Calculated properties

Q: What does r²SCAN+rVV10 give for LiLaBi in P63/mmc, #194?
A: The CIELAB lightness L* is 71, the a* coordinate in CIELAB color space is -6, the CIELAB b* (+ yellow, − blue) is 2 and the C* (CIELAB color) is 6.